Simulation summary

At the HSE06 level, a silicon dopant on a hafnium site paired with a carbon dopant on an oxygen site (SiHf–CO) in polar orthorhombic HfO2 [No. 29] (charge +1, spin 1/2, on the O site with 4 Hf at a mean 2.18 Å, about C1 symmetry, nucleus: Hf with 7 O at 2.01 to 2.36 Å, 3.23 Å from the atom with the most spin) (remark: the electron may be partly the host's own; the isotropic part lacks core polarization) shows an isotropic component of the ¹⁷⁷Hf hyperfine tensor of 13.5 MHz and an axial part (A∥ − A_iso)/2 of the ¹⁷⁷Hf hyperfine tensor of 1.75 MHz.
At the rev-vdW-DF2 level, the reaction SiH2I2* → SiH2I* + I* on Si-terminated tetragonal WSi2(112) precovered with 5.6 I per nm² (1.24 nm² cell) (remark: this method missed its lab check on clean surfaces' barriers; the surface itself rearranges; the layer has a lower arrangement that the search missed; the layer rearranges into a higher form than its reference, and a lower one may exist; may include a further rebuilding of the surface) shows an activation barrier relative to the adsorbed reactant of 1.70 eV.
According to r2SCAN+rVV10, a single Hf atom adsorbed at the B step edge (triangular microfacet) of Cu(111) (remark: this method missed its lab check on barriers; the adatom is metastable, as it's lower once it enters or rearranges the surface) has a diffusion barrier for hops on the terrace above the step of 0.057 eV, a ledge diffusion barrier, hopping at the foot of the step of 0.214 eV, a step-edge crossing barrier for a downward hop, referenced to the adatom at the upper edge of 1.209 eV, an Ehrlich–Schwoebel barrier for hopping (step-descent saddle energy minus terrace saddle energy) of 1.152 eV, a step-down diffusion barrier via atomic exchange, relative to the upper-edge site of 0.068 eV and an Ehrlich–Schwoebel barrier for exchange (step-descent saddle energy minus terrace saddle energy) of 0.010 eV.
According to optB88-vdW//rev-vdW-DF2, the bond scission (CH3)3CNH2(a) → (CH3)3CNH(a) + H(a) on Mo(110) with an ethylbenzene adlayer of 1.7 molecules/nm² (1.75 nm² cell, PhEt: ethylbenzene) (remark: the same calculation in rev-vdW-DF2 missed its lab check on clean surfaces' barriers; the barrier may be too high, as the path starts above the reactants' lowest state; the layer rearranges into a higher form than its reference, and a lower one may exist; the search may have missed a lower arrangement of the layer; any barrier to entering the layer is left out) has a transition-state level on the energy profile, with the gas-phase reactant as zero of -0.26 eV.